Simulation summary

| crystal | symmetry | method | lightness (L*) | CIELAB a* | colour coordinate b* | C* (CIELAB color) |
|---|---|---|---|---|---|---|
| YPd6Zn5 | Cmmm | DFT-r2SCAN | 77 | 4 | 4 | 6 |
| rhombohedral BaSr2Pt9 | R-3m, #166 | DFT-r2SCAN | 82 | -2 | 5 | 6 |
| hexagonal BaSrCu4Si2 | P-6m2, #187 | DFT-r2SCAN | 77 | 3 | 11 | 12 |
| orthorhombic La3Rh4As4 | Immm, #71 | DFT-r2SCAN | 74 | 1 | 1 | 2 |
| hexagonal CaIr2 | P63/mmc, #194 | DFT-r2SCAN | 83 | 0.00 | 1 | 1 |
| orthorhombic La3AsS2 | Immm, #71 | r2SCAN+rVV10 | 47 | -12 | -14 | 18 |
| monoclinic Ca2Rh2Sb | C2/c, #15 | DFT-r2SCAN | 77 | 1 | 2 | 2 |
| orthorhombic Ag5Se | Cmmm, #65 | DFT-r2SCAN | 78 | 1 | 5 | 5 |
| tetragonal Sc4Zr5 | I4/mmm, #139 | DFT-r2SCAN | 78 | 4 | 2 | 5 |
| Sc2As | P-62m | DFT-r2SCAN | 70 | 9 | 9 | 13 |
| rhombohedral Sc4RhAg2In | R-3m, #166 | DFT-r2SCAN | 71 | 3 | 2 | 4 |
| cubic UGa3 | Pm-3m, #221 | DFT-r2SCAN | 82 | 0.00 | -3 | 3 |